Computed values

r2SCAN run on NaLa2BiO6 (P21/c) (remark: the crystal is unstable) finished: ΔE for O2 release = 1.44 eV per molecule
r2SCAN run on Mg3VO4 (R-3m), species: O2 finished: ΔE for O2 release = 8.81 eV per molecule, first-stage gravimetric O2 release capacity = 4.9 %
r2SCAN run on Ba2LuBiO6 (C2/m) finished: ΔE for O2 release = 4.02 eV per molecule, first-stage gravimetric O2 release capacity = 2.1 %
r²SCAN+U run on Na3MnO4 (Pmn21) (remark: the crystal is unstable) finished: ΔE for O2 release = 1.69 eV per molecule
r2SCAN run on monoclinic double perovskite Sr2CrSbO6 (C2/m) finished: ΔE for O2 release = 5.91 eV per molecule, first-stage gravimetric O2 release capacity = 7.9 %
r²SCAN+U run on Cs2CoO3 (Cmce) finished: ΔE for O2 release = 2.53 eV per molecule, first-stage gravimetric O2 release capacity = 2.1 %
r2SCAN run on Sr5Au2O8 (I4/mmm) finished: ΔE for O2 release = 2.16 eV per molecule, first-stage gravimetric O2 release capacity = 5.0 %
r2SCAN run on LiRa2IO6 (Fm-3m) finished: ΔE for O2 release = 2.69 eV per molecule, first-stage gravimetric O2 release capacity = 9.4 %